Relaxed structures from a DFT study of these cases:
- the Co-Co pair (Co on Cu's site) in Cu (Fm-3m); 108-site supercell
- Co on Cu's site in Cu (Fm-3m); 108-site supercell

They can include metastable forms, forms that only their symmetry keeps from distorting, and reference structures, such as a clean host or a free molecule. Many lattices were held, and may come from another functional. Learned potentials proposed many of the starting structures, and made any amorphous part.

A supercell with Co in place of Cu and Co in place of Cu (2 Co and 106 Cu atoms, net moment 4.4 μB), relaxed in r2SCAN:
108
Lattice="0 0 10.7158 10.7158 0 0 0 10.7158 0" pbc="T T T"
Cu 0.003 0.003 0
Cu 3.571 0.001 0
Cu 1.788 1.789 0
Cu 5.352 1.792 0
Cu 8.933 1.789 0
Cu 0.003 3.574 0
Cu 3.57 3.574 0
Cu 7.143 3.573 0
Cu 1.788 5.356 0
Cu 5.355 5.356 0
Cu 8.931 5.357 0
Cu 0.006 7.138 0
Cu 3.57 7.141 0
Cu 7.14 7.14 0
Cu 1.787 8.929 0
Cu 5.354 8.926 0
Co 8.927 8.933 0
Co 7.147 10.713 0
Cu 1.787 0.001 1.788
Cu 5.354 0.003 1.787
Cu 8.936 0.006 1.788
Cu 0.005 1.791 1.79
Cu 3.569 1.789 1.789
Cu 7.141 1.79 1.787
Cu 1.787 3.573 1.788
Cu 5.354 3.575 1.789
Cu 8.931 3.573 1.788
Cu 0.004 5.355 1.789
Cu 3.57 5.356 1.788
Cu 7.142 5.356 1.788
Cu 1.789 7.14 1.789
Cu 5.353 7.139 1.79
Cu 8.933 7.139 1.787
Cu 0.004 8.927 1.787
Cu 3.57 8.928 1.788
Cu 7.138 8.924 1.788
Cu 0.002 0.001 3.574
Cu 3.571 0.001 3.574
Cu 7.143 0.001 3.568
Cu 1.786 1.787 3.575
Cu 5.356 1.788 3.574
Cu 8.931 1.788 3.574
Cu 0.001 3.572 3.575
Cu 3.571 3.572 3.575
Cu 7.143 3.573 3.574
Cu 1.786 5.357 3.575
Cu 5.357 5.358 3.575
Cu 8.931 5.357 3.574
Cu 0.002 7.142 3.574
Cu 3.572 7.143 3.575
Cu 7.143 7.142 3.574
Cu 1.787 8.929 3.574
Cu 5.356 8.929 3.574
Cu 8.931 8.929 3.568
Cu 1.786 -0.001 5.358
Cu 5.359 0 5.358
Cu 0 1.786 5.358
Cu 3.571 1.786 5.358
Cu 7.144 1.785 5.358
Cu 1.786 3.572 5.358
Cu 5.358 3.573 5.358
Cu 8.929 3.572 5.358
Cu 0 5.357 5.358
Cu 3.572 5.358 5.358
Cu 7.144 5.358 5.358
Cu 1.787 7.144 5.358
Cu 5.358 7.144 5.358
Cu 8.93 7.145 5.358
Cu -0.001 8.93 5.358
Cu 3.572 8.93 5.358
Cu 7.145 8.931 5.358
Cu 8.928 10.714 5.358
Cu 0.002 0.001 7.142
Cu 3.571 0.001 7.142
Cu 7.143 0.001 7.148
Cu 1.786 1.787 7.141
Cu 5.356 1.788 7.142
Cu 8.931 1.788 7.142
Cu 0.001 3.572 7.141
Cu 3.571 3.572 7.141
Cu 7.143 3.573 7.142
Cu 1.786 5.357 7.141
Cu 5.357 5.358 7.141
Cu 8.931 5.357 7.142
Cu 0.002 7.142 7.142
Cu 3.572 7.143 7.141
Cu 7.143 7.142 7.142
Cu 1.787 8.929 7.142
Cu 5.356 8.929 7.142
Cu 8.931 8.929 7.148
Cu 1.787 0.001 8.928
Cu 5.354 0.003 8.929
Cu 8.936 0.006 8.927
Cu 0.005 1.791 8.926
Cu 3.569 1.789 8.927
Cu 7.141 1.79 8.929
Cu 1.787 3.573 8.927
Cu 5.354 3.575 8.927
Cu 8.931 3.573 8.928
Cu 0.004 5.355 8.927
Cu 3.57 5.356 8.927
Cu 7.142 5.356 8.928
Cu 1.789 7.14 8.927
Cu 5.353 7.139 8.926
Cu 8.933 7.139 8.929
Cu 0.004 8.927 8.929
Cu 3.57 8.928 8.928
Cu 7.138 8.924 8.927

A supercell with Co in place of Cu and Co in place of Cu (2 Co and 106 Cu atoms, net moment 4.3 μB), relaxed in r2SCAN:
108
Lattice="0 0 10.7158 10.7158 0 0 0 10.7158 0" pbc="T T T"
Cu 0 0 0
Co 3.567 0 0
Co 7.149 0 0
Cu 1.78 1.79 0
Cu 5.358 1.789 0
Cu 8.935 1.79 0
Cu 0 3.576 0
Cu 3.571 3.571 0
Cu 7.145 3.571 0
Cu 1.787 5.358 0
Cu 5.358 5.358 0
Cu 8.929 5.358 0
Cu 0 7.14 0
Cu 3.571 7.145 0
Cu 7.145 7.145 0
Cu 1.78 8.926 0
Cu 5.358 8.927 0
Cu 8.935 8.926 0
Cu 1.78 0 1.79
Cu 5.358 0 1.789
Cu 8.935 0 1.79
Cu 0 1.79 1.79
Cu 3.569 1.79 1.79
Cu 7.147 1.79 1.79
Cu 1.785 3.575 1.788
Cu 5.358 3.574 1.788
Cu 8.931 3.575 1.788
Cu 0 5.358 1.788
Cu 3.572 5.358 1.786
Cu 7.144 5.358 1.786
Cu 1.785 7.141 1.788
Cu 5.358 7.142 1.788
Cu 8.931 7.141 1.788
Cu 0 8.926 1.79
Cu 3.569 8.926 1.79
Cu 7.147 8.926 1.79
Cu 0 0 3.576
Cu 3.571 0 3.571
Cu 7.145 0 3.571
Cu 1.785 1.788 3.575
Cu 5.358 1.788 3.574
Cu 8.931 1.788 3.575
Cu 0 3.574 3.574
Cu 3.573 3.573 3.573
Cu 7.143 3.573 3.573
Cu 1.787 5.358 3.574
Cu 5.358 5.358 3.573
Cu 8.929 5.358 3.574
Cu 0 7.142 3.574
Cu 3.573 7.143 3.573
Cu 7.143 7.143 3.573
Cu 1.785 8.928 3.575
Cu 5.358 8.928 3.574
Cu 8.931 8.928 3.575
Cu 1.787 0 5.358
Cu 5.358 0 5.358
Cu 8.929 0 5.358
Cu 0 1.788 5.358
Cu 3.572 1.786 5.358
Cu 7.144 1.786 5.358
Cu 1.787 3.574 5.358
Cu 5.358 3.573 5.358
Cu 8.929 3.574 5.358
Cu 0 5.358 5.358
Cu 3.573 5.358 5.358
Cu 7.143 5.358 5.358
Cu 1.787 7.142 5.358
Cu 5.358 7.143 5.358
Cu 8.929 7.142 5.358
Cu 0 8.928 5.358
Cu 3.572 8.93 5.358
Cu 7.144 8.93 5.358
Cu 0 0 7.14
Cu 3.571 0 7.145
Cu 7.145 0 7.145
Cu 1.785 1.788 7.141
Cu 5.358 1.788 7.142
Cu 8.931 1.788 7.141
Cu 0 3.574 7.142
Cu 3.573 3.573 7.143
Cu 7.143 3.573 7.143
Cu 1.787 5.358 7.142
Cu 5.358 5.358 7.143
Cu 8.929 5.358 7.142
Cu 0 7.142 7.142
Cu 3.573 7.143 7.143
Cu 7.143 7.143 7.143
Cu 1.785 8.928 7.141
Cu 5.358 8.928 7.142
Cu 8.931 8.928 7.141
Cu 1.78 0 8.926
Cu 5.358 0 8.927
Cu 8.935 0 8.926
Cu 0 1.79 8.926
Cu 3.569 1.79 8.926
Cu 7.147 1.79 8.926
Cu 1.785 3.575 8.928
Cu 5.358 3.574 8.928
Cu 8.931 3.575 8.928
Cu 0 5.358 8.928
Cu 3.572 5.358 8.93
Cu 7.144 5.358 8.93
Cu 1.785 7.141 8.928
Cu 5.358 7.142 8.928
Cu 8.931 7.141 8.928
Cu 0 8.926 8.926
Cu 3.569 8.926 8.926
Cu 7.147 8.926 8.926

A supercell with Co in place of Cu and Co in place of Cu (2 Co and 106 Cu atoms, net moment 4.5 μB), relaxed in r2SCAN:
108
Lattice="0 0 10.7158 10.7158 0 0 0 10.7158 0" pbc="T T T"
Cu 3.573 0 0
Co 7.143 -0.001 0.001
Cu 1.788 1.787 0.002
Cu 5.355 1.79 0.001
Cu 0.004 3.576 0.002
Cu 3.571 3.574 0.001
Cu 7.142 3.573 0.003
Cu 1.787 5.359 0.001
Cu 5.357 5.358 0.001
Cu 8.931 5.36 0.002
Cu 0.002 7.142 0.001
Cu 3.571 7.143 0.001
Cu 7.144 7.145 0
Cu 1.787 8.929 0.001
Cu 5.356 8.928 0
Cu 8.934 8.927 0.001
Cu 0.001 10.714 0.003
Cu 1.788 0 1.786
Cu 5.353 0 1.789
Cu 8.933 0.001 1.79
Cu 0.002 1.788 1.788
Cu 3.57 1.788 1.787
Cu 7.144 1.789 1.79
Cu 1.787 3.574 1.788
Cu 5.356 3.574 1.788
Cu 8.932 3.574 1.788
Cu 0.002 5.359 1.788
Cu 3.571 5.359 1.787
Cu 7.144 5.36 1.786
Cu 1.787 7.143 1.787
Cu 5.356 7.142 1.787
Cu 8.932 7.142 1.787
Cu 0.003 8.927 1.788
Cu 3.57 8.928 1.787
Cu 7.144 8.925 1.789
Cu 3.57 -0.001 3.572
Cu 1.788 1.787 3.571
Cu 5.355 1.787 3.572
Cu 8.932 1.788 3.576
Cu 0.002 3.574 3.572
Cu 3.572 3.573 3.572
Cu 7.142 3.575 3.572
Cu 1.787 5.358 3.573
Cu 5.357 5.358 3.572
Cu 8.93 5.359 3.571
Cu 0.001 7.144 3.572
Cu 3.571 7.143 3.571
Cu 7.143 7.142 3.572
Cu 1.786 8.929 3.572
Cu 5.356 8.928 3.572
Cu 8.931 8.927 3.572
Cu 0.003 10.714 3.572
Cu 7.142 10.714 3.568
Cu 0.005 1.786 5.355
Cu 3.57 1.786 5.358
Cu 7.141 1.785 5.354
Cu 1.788 3.574 5.357
Cu 5.355 3.574 5.356
Cu 8.93 3.577 5.355
Cu 0.002 5.36 5.357
Cu 3.571 5.359 5.357
Cu 7.142 5.36 5.357
Cu 1.787 7.143 5.357
Cu 5.356 7.143 5.356
Cu 8.93 7.142 5.358
Cu 0.002 8.927 5.356
Cu 3.571 8.928 5.356
Cu 7.142 8.928 5.356
Cu 1.788 10.714 5.357
Cu 5.356 10.714 5.356
Cu 8.929 10.713 5.354
Cu 3.57 -0.001 7.142
Cu 1.785 1.786 7.143
Cu 5.357 1.787 7.141
Co 8.931 1.787 7.143
Cu 0.002 3.574 7.144
Cu 3.571 3.573 7.143
Cu 7.14 3.575 7.143
Cu 1.787 5.359 7.143
Cu 5.356 5.359 7.143
Cu 8.93 5.357 7.143
Cu 0.001 7.143 7.143
Cu 3.571 7.143 7.143
Cu 7.143 7.142 7.142
Cu 1.787 8.928 7.143
Cu 5.354 8.926 7.142
Cu 8.931 8.929 7.141
Cu 0.003 10.712 7.143
Cu 7.14 10.711 7.146
Cu 0.007 1.788 8.934
Cu 3.57 1.788 8.928
Cu 7.14 1.79 8.93
Cu 1.788 3.575 8.931
Cu 5.354 3.576 8.93
Cu 8.932 3.578 8.934
Cu 0.003 5.36 8.931
Cu 3.571 5.359 8.93
Cu 7.142 5.36 8.932
Cu 1.787 7.143 8.93
Cu 5.355 7.141 8.929
Cu 8.932 7.142 8.928
Cu 0.004 8.926 8.93
Cu 3.57 8.927 8.929
Cu 7.142 8.923 8.926
Cu 1.788 10.714 8.932
Cu 5.351 10.714 8.926
Cu 8.934 10.712 8.93
Cu 8.934 1.79 10.714

A supercell with Co in place of Cu and Co in place of Cu (2 Co and 106 Cu atoms), relaxed in r2SCAN:
108
Lattice="0 0 10.7158 10.7158 0 0 0 10.7158 0" pbc="T T T"
Cu 0.003 0.004 0
Cu 3.573 0 0
Co 7.137 0.007 0
Cu 1.788 1.788 0
Cu 5.35 1.794 0
Cu 8.934 1.789 0
Cu 0.002 3.574 0
Cu 3.57 3.574 0
Cu 7.143 3.571 0
Cu 1.788 5.356 0
Cu 5.356 5.356 0
Cu 8.93 5.359 0
Cu 0.008 7.136 0
Cu 3.57 7.142 0
Cu 7.14 7.14 0
Cu 1.785 8.929 0
Cu 5.355 8.926 0
Co 8.936 8.923 0
Cu 1.788 0.002 1.788
Cu 5.353 0.002 1.79
Cu 8.934 0.004 1.79
Cu 0.004 1.79 1.789
Cu 3.57 1.789 1.789
Cu 7.142 1.791 1.79
Cu 1.787 3.573 1.788
Cu 5.355 3.574 1.789
Cu 8.932 3.574 1.788
Cu 0.003 5.356 1.789
Cu 3.571 5.357 1.788
Cu 7.142 5.356 1.788
Cu 1.788 7.141 1.789
Cu 5.354 7.14 1.789
Cu 8.931 7.139 1.79
Cu 0.005 8.928 1.79
Cu 3.57 8.928 1.788
Cu 7.14 8.926 1.79
Cu 0.003 0.002 3.575
Cu 3.571 0 3.574
Cu 7.143 0.001 3.571
Cu 1.787 1.787 3.574
Cu 5.357 1.787 3.574
Cu 8.932 1.789 3.575
Cu 0.001 3.573 3.574
Cu 3.572 3.572 3.574
Cu 7.144 3.573 3.574
Cu 1.786 5.358 3.574
Cu 5.357 5.357 3.574
Cu 8.93 5.357 3.574
Cu 0.001 7.143 3.574
Cu 3.571 7.143 3.574
Cu 7.142 7.141 3.575
Cu 1.787 8.93 3.574
Cu 5.355 8.928 3.575
Cu 8.931 8.929 3.571
Cu 1.787 0 5.358
Cu 5.358 0 5.358
Cu 8.93 0 5.358
Cu 0.001 1.787 5.358
Cu 3.572 1.786 5.358
Cu 7.144 1.786 5.358
Cu 1.787 3.572 5.358
Cu 5.358 3.572 5.358
Cu 8.93 3.573 5.358
Cu 0 5.358 5.358
Cu 3.571 5.357 5.358
Cu 7.144 5.357 5.358
Cu 1.786 7.144 5.358
Cu 5.357 7.143 5.358
Cu 8.93 7.144 5.358
Cu 0 8.93 5.358
Cu 3.571 8.93 5.358
Cu 7.144 8.93 5.358
Cu 0.003 0.002 7.141
Cu 3.571 0 7.142
Cu 7.143 0.001 7.145
Cu 1.787 1.787 7.142
Cu 5.357 1.787 7.142
Cu 8.932 1.789 7.141
Cu 0.001 3.573 7.142
Cu 3.572 3.572 7.142
Cu 7.144 3.573 7.142
Cu 1.786 5.358 7.142
Cu 5.357 5.357 7.142
Cu 8.93 5.357 7.142
Cu 0.001 7.143 7.142
Cu 3.571 7.143 7.142
Cu 7.142 7.141 7.141
Cu 1.787 8.93 7.142
Cu 5.355 8.928 7.141
Cu 8.931 8.929 7.145
Cu 1.788 0.002 8.928
Cu 5.353 0.002 8.926
Cu 8.934 0.004 8.926
Cu 0.004 1.79 8.927
Cu 3.57 1.789 8.927
Cu 7.142 1.791 8.926
Cu 1.787 3.573 8.928
Cu 5.355 3.574 8.927
Cu 8.932 3.574 8.928
Cu 0.003 5.356 8.927
Cu 3.571 5.357 8.928
Cu 7.142 5.356 8.928
Cu 1.788 7.141 8.927
Cu 5.354 7.14 8.927
Cu 8.931 7.139 8.926
Cu 0.005 8.928 8.926
Cu 3.57 8.928 8.928
Cu 7.14 8.926 8.926

A supercell with Co in place of Cu and Co in place of Cu (2 Co and 106 Cu atoms), relaxed in r2SCAN:
108
Lattice="0 0 10.7158 10.7158 0 0 0 10.7158 0" pbc="T T T"
Cu 0 0 0
Co 3.569 0 0
Co 7.147 0 0
Cu 1.781 1.79 0
Cu 5.358 1.792 0
Cu 8.935 1.79 0
Cu 0 3.575 0
Cu 3.57 3.572 0
Cu 7.145 3.572 0
Cu 1.786 5.358 0
Cu 5.358 5.358 0
Cu 8.93 5.358 0
Cu 0 7.14 0
Cu 3.57 7.144 0
Cu 7.145 7.144 0
Cu 1.781 8.926 0
Cu 5.358 8.924 0
Cu 8.935 8.926 0
Cu 1.781 0 1.79
Cu 5.358 0 1.792
Cu 8.935 0 1.79
Cu 0 1.79 1.79
Cu 3.57 1.79 1.79
Cu 7.146 1.79 1.79
Cu 1.784 3.575 1.788
Cu 5.358 3.575 1.789
Cu 8.931 3.575 1.788
Cu 0 5.358 1.787
Cu 3.571 5.358 1.786
Cu 7.145 5.358 1.786
Cu 1.784 7.141 1.788
Cu 5.358 7.14 1.789
Cu 8.931 7.141 1.788
Cu 0 8.926 1.79
Cu 3.57 8.925 1.79
Cu 7.146 8.925 1.79
Cu 0 0 3.575
Cu 3.57 0 3.572
Cu 7.145 0 3.572
Cu 1.784 1.788 3.575
Cu 5.358 1.789 3.575
Cu 8.931 1.788 3.575
Cu 0 3.573 3.573
Cu 3.572 3.574 3.574
Cu 7.144 3.574 3.574
Cu 1.786 5.358 3.574
Cu 5.358 5.358 3.574
Cu 8.93 5.358 3.574
Cu 0 7.143 3.573
Cu 3.572 7.142 3.574
Cu 7.144 7.142 3.574
Cu 1.784 8.928 3.575
Cu 5.358 8.927 3.575
Cu 8.931 8.928 3.575
Cu 1.786 0 5.358
Cu 5.358 0 5.358
Cu 8.93 0 5.358
Cu 0 1.787 5.358
Cu 3.571 1.786 5.358
Cu 7.145 1.786 5.358
Cu 1.786 3.574 5.358
Cu 5.358 3.574 5.358
Cu 8.93 3.574 5.358
Cu 0 5.358 5.358
Cu 3.572 5.358 5.358
Cu 7.144 5.358 5.358
Cu 1.786 7.142 5.358
Cu 5.358 7.142 5.358
Cu 8.93 7.142 5.358
Cu 0 8.929 5.358
Cu 3.571 8.929 5.358
Cu 7.145 8.929 5.358
Cu 0 0 7.14
Cu 3.57 0 7.144
Cu 7.145 0 7.144
Cu 1.784 1.788 7.141
Cu 5.358 1.789 7.14
Cu 8.931 1.788 7.141
Cu 0 3.573 7.143
Cu 3.572 3.574 7.142
Cu 7.144 3.574 7.142
Cu 1.786 5.358 7.142
Cu 5.358 5.358 7.142
Cu 8.93 5.358 7.142
Cu 0 7.143 7.143
Cu 3.572 7.142 7.142
Cu 7.144 7.142 7.142
Cu 1.784 8.928 7.141
Cu 5.358 8.927 7.14
Cu 8.931 8.928 7.141
Cu 1.781 0 8.926
Cu 5.358 0 8.924
Cu 8.935 0 8.926
Cu 0 1.79 8.926
Cu 3.57 1.79 8.925
Cu 7.146 1.79 8.925
Cu 1.784 3.575 8.928
Cu 5.358 3.575 8.927
Cu 8.931 3.575 8.928
Cu 0 5.358 8.929
Cu 3.571 5.358 8.929
Cu 7.145 5.358 8.929
Cu 1.784 7.141 8.928
Cu 5.358 7.14 8.927
Cu 8.931 7.141 8.928
Cu 0 8.926 8.926
Cu 3.57 8.925 8.925
Cu 7.146 8.925 8.925

A supercell with Co in place of Cu and Co in place of Cu (2 Co and 106 Cu atoms), relaxed in r2SCAN:
108
Lattice="0 0 10.7158 10.7158 0 0 0 10.7158 0" pbc="T T T"
Cu 3.573 -0.001 0.001
Co 7.143 -0.001 0.002
Cu 1.787 1.786 0.001
Cu 5.352 1.79 0.001
Cu 8.934 1.79 -0.001
Cu 0.003 3.575 0.002
Cu 3.57 3.574 0.001
Cu 7.142 3.572 0.002
Cu 1.786 5.358 0.001
Cu 5.357 5.359 0.001
Cu 8.93 5.359 0.001
Cu 0.002 7.142 0.001
Cu 3.57 7.142 0.001
Cu 7.143 7.145 0.001
Cu 1.787 8.929 0.001
Cu 5.352 8.924 0.002
Cu 8.934 8.924 0.001
Cu 0.001 10.714 0.002
Cu 1.787 -0.001 1.786
Cu 5.354 0 1.788
Cu 8.934 0 1.79
Cu 0.002 1.788 1.787
Cu 3.57 1.788 1.788
Cu 7.144 1.79 1.79
Cu 1.787 3.574 1.787
Cu 5.355 3.575 1.788
Cu 8.932 3.574 1.787
Cu 0.002 5.359 1.787
Cu 3.571 5.359 1.787
Cu 7.143 5.359 1.786
Cu 1.787 7.143 1.787
Cu 5.356 7.142 1.788
Cu 8.932 7.142 1.788
Cu 0.003 8.927 1.788
Cu 3.57 8.928 1.788
Cu 7.144 8.926 1.788
Cu 3.571 -0.001 3.572
Cu 1.787 1.787 3.571
Cu 5.354 1.788 3.573
Cu 8.932 1.788 3.575
Cu 0.002 3.574 3.571
Cu 3.571 3.573 3.571
Cu 7.142 3.575 3.571
Cu 1.786 5.358 3.572
Cu 5.357 5.358 3.572
Cu 8.93 5.359 3.571
Cu 0.001 7.143 3.571
Cu 3.571 7.143 3.572
Cu 7.143 7.143 3.572
Cu 1.787 8.929 3.572
Cu 5.356 8.928 3.573
Cu 8.931 8.926 3.573
Cu 0.003 10.714 3.571
Cu 7.142 10.714 3.569
Cu 0.004 1.786 5.355
Cu 3.57 1.787 5.358
Cu 7.14 1.786 5.354
Cu 1.788 3.574 5.356
Cu 5.355 3.575 5.356
Cu 8.93 3.576 5.355
Cu 0.002 5.36 5.356
Cu 3.571 5.359 5.357
Cu 7.142 5.36 5.356
Cu 1.787 7.143 5.357
Cu 5.356 7.143 5.357
Cu 8.93 7.142 5.358
Cu 0.003 8.927 5.356
Cu 3.571 8.928 5.357
Cu 7.142 8.927 5.356
Cu 1.788 10.714 5.356
Cu 5.355 10.714 5.356
Cu 8.93 10.712 5.354
Cu 3.571 0 7.143
Cu 1.785 1.787 7.143
Cu 5.357 1.788 7.142
Co 8.93 1.787 7.142
Cu 0.006 3.578 7.142
Cu 3.571 3.573 7.143
Cu 7.14 3.578 7.142
Cu 1.788 5.36 7.143
Cu 5.356 5.36 7.143
Cu 8.93 5.357 7.143
Cu 0.001 7.143 7.143
Cu 3.571 7.143 7.143
Cu 7.144 7.143 7.143
Cu 1.788 8.928 7.143
Cu 5.355 8.927 7.142
Cu 8.932 8.929 7.142
Cu 0.006 10.712 7.142
Cu 7.14 10.712 7.145
Cu 0.005 1.788 8.93
Cu 3.57 1.788 8.928
Cu 7.14 1.79 8.93
Cu 1.788 3.575 8.931
Cu 5.354 3.576 8.93
Cu 8.932 3.577 8.93
Cu 0.003 5.36 8.931
Cu 3.571 5.359 8.93
Cu 7.142 5.36 8.932
Cu 1.787 7.143 8.93
Cu 5.355 7.142 8.929
Cu 8.931 7.142 8.928
Cu 0.004 8.926 8.93
Cu 3.57 8.927 8.929
Cu 7.142 8.925 8.93
Cu 1.788 10.714 8.932
Cu 5.353 10.714 8.93
Cu 8.934 10.712 8.93
